Simulation summary

Task: estimate the r²SCAN-D4/SMD//B3LYP-D4 with 12 explicit outer waters result for [Ru(H₂O)₆]^3+ + C₃H₂O₄^2- = [Ru(C₃H₂O₄)(H₂O)₄]^+ + 2 H₂O (aqueous) (ligand, in any protonation state: malonate) (remark: the same calculation in ωB97M-V/SMD missed its lab check; the method's mean absolute error on like measurements is 1.9 log units).
Answer: log10 of the stability constant at 25 °C 14.5

Task: estimate the r²SCAN-D4/SMD//B3LYP-D4 with 12 explicit outer waters result for [Y(H₂O)₈]^3+ + C₆H₄O₂^2- = [Y(C₆H₄O₂)(H₂O)₆]^+ + 2 H₂O (aqueous) (ligand, in any protonation state: catecholate) (remark: the same calculation in ωB97M-V/SMD missed its lab check; the method's mean absolute error on like measurements is 1.9 log units).
Answer: log10 of the stability constant at 25 °C 16.1